{"compound": "BaRuPtO6", "space_group": "P312", "system": "(11-20) surface, 7.9 Å film", "method": "r2SCAN+rVV10", "conduction band minimum below the vacuum level [eV]": 5.28}
{"compound": "ordered Sn0.8Ge0.2Se2", "space_group": "C2/m", "system": "freestanding sheet, 2 layers", "method": "r2SCAN+D3(BJ)", "conduction band minimum below the vacuum level [eV]": 5.51}
{"compound": "ordered Sc0.5Ga0.25Al0.25N", "space_group": "C2/m", "system": "(010) slab, 7.7 Å film", "method": "HSE06 hybrid DFT", "conduction band minimum below the vacuum level [eV]": 2.35}
{"compound": "W2SnS4Se2", "system": "freestanding sheet", "method": "DFT-LDA", "remark": "doubtful", "conduction band minimum below the vacuum level [eV]": 5.35}